{"compound": "β-Si3N4(0001) surface with 6.0 NH2 groups and 6.0 NH groups per nm²", "system": "etch step (*N)2(*NH)SnF + HF(g) + H2O(g) → (*N)2SnF2···*NH2 + H2O(g) (HF adding across the Sn-N back bond (to *NH), with H2O as the proton's relay; Sn in place of the reacting Si atom), 1.50 nm² cell", "method": "r2SCAN+rVV10", "remark": "this method missed its lab check on barriers; a lower path may exist", "activation energy Ea with respect to the adsorbed reactant state [eV]": 0.86, "barrier height relative to the separated reactants [eV]": -0.51, "reverse activation barrier with respect to the adsorbed final state [eV]": 1.30}
{"compound": "clean Si(001)-2×1, with its top two layers of Ge", "system": "reaction BH3(g) → BH2* + H* (dissociative adsorption) at the two atoms of one dimer (bare Ge and bare Ge), 2.36 nm² cell", "method": "HSE06-D3(BJ)//r2SCAN+rVV10", "remark": "r2SCAN+rVV10 missed its lab check on barriers", "energy barrier measured from the adsorbed state [eV]": 0.13, "transition state energy with respect to the isolated reactants [eV]": -1.27, "reverse barrier [eV]": 0.16}
{"compound": "SiO2 (amorphous, OH surface density 4.1/nm²)", "system": "etch step (*O)SiF3 + CH2F2(g) → *OCH2F + SiF4(g) (CH2F2 breaking the last Si-O back bond; once the site has reacted with 2 HF), at the Si that starts bonded to F at 1.56, F at 1.57, F at 1.57 and O at 1.60 Å, whose 1.60 Å bond breaks, 1.45 nm² cell", "method": "rev-vdW-DF2//r2SCAN+rVV10", "remark": "r2SCAN+rVV10 missed its lab check on barriers; one patch of a glass that a learned potential made; one site of one small amorphous model; the surface is metastable, as it has a lower form", "activation energy Ea with respect to the adsorbed reactant state [eV]": 1.98, "barrier height relative to the separated reactants [eV]": 1.70, "reverse activation barrier with respect to the adsorbed final state [eV]": 1.88, "max(E_later − E_earlier) over all pairs of states on the reaction pathway, desorption included [eV]": 1.98}
{"compound": "Si(100)-(2×1) slab fully H-capped at the dimers, one H per dimer atom", "system": "etch step H2O2(g) → H2O (near the surface, with no covalent bond to it) + O (on its neighbour Ge and a further Si), with the surface's Ge-Si parted (the first reaction of H2O2 near the Si-Ge back bond of (*Ge)(*Si)(*SiH)SiH; Ge in place of one of the site's Si neighbours), 1.18 nm² cell", "method": "RPBE//r2SCAN+rVV10", "remark": "r2SCAN+rVV10 missed its lab check on barriers; another bond may react more easily", "energy barrier from the adsorbed state [eV]": 0.85, "TS energy relative to separated reactants [eV]": 0.99, "reverse barrier [eV]": 4.21, "overall barrier (largest rise from any state to a later one) [eV]": 0.99}
{"compound": "amorphous Al2O3 with 7.2 OH per 100 Å² of surface", "system": "reaction CHO2* + H* → H2 + CO2* at a full inhibitor layer of HCOOH (bound by HCOOH + OH* → CHO2* + H2O; 4.5 per nm²), 1.11 nm² cell", "method": "HSE06-D3(BJ)//r2SCAN+rVV10", "remark": "r2SCAN+rVV10 missed its lab check on layers' densities and losses; one patch of a glass that a learned potential made; the initial surface has a lower form; the slab has a lower form", "energy barrier to reaction [eV]": 2.11}